Crystal, Space group, Case, Theory, Remark, Result
Sc₃CoIn₂, #123, -, PBEsol+DMFT, -, long-time d-shell moment in the paramagnet (maximum over sites) 0.602 μB; largest instantaneous d-shell magnetic moment 1.512 μB
clinopyroxene LiFeSi₂O₆, #15, "(001) slab, 9.9-Å-thick slab", PBEsol+DMFT, not the ground state, long-time d-shell moment in the paramagnet (maximum over sites) 4.745 μB; largest instantaneous d-shell magnetic moment 4.768 μB
Ni2Ge3O8, C2/m, "(100) surface, 9.4 Å film", PBEsol+DMFT, -, long-time d-shell moment in the paramagnet (maximum over sites) 1.895 μB; largest instantaneous d-shell magnetic moment 1.929 μB
Co3NiCu4, P3m1, "Mn substituting for Co (site 1 of 3), 16.7% Mn", PBEsol+DMFT, -, long-time d-shell moment in the paramagnet (maximum over sites) 2.959 μB; largest instantaneous d-shell magnetic moment 3.272 μB
CaV₂O₆, #12, "C replacing O (site 3 of 3), substitution level 1/18", PBEsol+DMFT, -, long-time d-shell moment in the paramagnet (maximum over sites) 0.320 μB; largest instantaneous d-shell magnetic moment 1.533 μB
LaYRuPd, F-43m, "(110) surface, 4.9 Å film", PBEsol+DMFT, -, long-time d-shell moment in the paramagnet (maximum over sites) 0.107 μB; largest instantaneous d-shell magnetic moment 1.472 μB; quasiparticle mass renormalisation 1.062
L21 TiMn₂Al, -, "(110) slab, 4.2-Å-thick slab", PBEsol+DMFT, -, long-time d-shell moment in the paramagnet (maximum over sites) 2.633 μB; largest instantaneous d-shell magnetic moment 3.074 μB
MnSe, #166, -, PBEsol+DMFT, not the ground state, long-time d-shell moment in the paramagnet (maximum over sites) 4.220 μB; largest instantaneous d-shell magnetic moment 4.290 μB
LiCrBr4, -, sheet, PBEsol+DMFT, -, long-time d-shell moment in the paramagnet (maximum over sites) 3.164 μB; largest instantaneous d-shell magnetic moment 3.333 μB
MnAu₂Al, #194, "neutral Au-on-Al antisite, 32-atom host supercell", PBEsol+DMFT, -, long-time d-shell moment in the paramagnet (maximum over sites) 3.927 μB; largest instantaneous d-shell magnetic moment 4.003 μB
Co2As, P-62m, -, PBEsol+DMFT, -, long-time d-shell moment in the paramagnet (maximum over sites) 0.518 μB; largest instantaneous d-shell magnetic moment 1.476 μB
Ba₂NiTe₄O₁₀Cl₂, #2, -, PBEsol+DMFT, -, long-time d-shell moment in the paramagnet (maximum over sites) 1.865 μB; largest instantaneous d-shell magnetic moment 1.902 μB
PtSeTe, #156, "Fe replacing Pt (site 2 of 4), x_Fe = 6.25%", PBEsol+DMFT, -, long-time d-shell moment in the paramagnet (maximum over sites) 0.804 μB; largest instantaneous d-shell magnetic moment 1.779 μB
La2Ru3Fe, R-3m, "neutral La-on-Fe antisite, 24-atom cell", PBEsol+DMFT, -, long-time d-shell moment in the paramagnet (maximum over sites) 1.903 μB; largest instantaneous d-shell magnetic moment 2.431 μB
IrCo₂Al₃, #123, "neutral Ir-on-Al antisite (next to 6 Al and 8 Co), 24-atom host supercell", PBEsol+DMFT, -, long-time d-shell moment in the paramagnet (maximum over sites) 0.338 μB; largest instantaneous d-shell magnetic moment 1.375 μB
Hf2MnIn, P4/mmm, "(110) surface, 4.4 Å film", PBEsol+DMFT, -, long-time d-shell moment in the paramagnet (maximum over sites) 0.493 μB; largest instantaneous d-shell magnetic moment 2.025 μB; quasiparticle mass renormalisation 1.222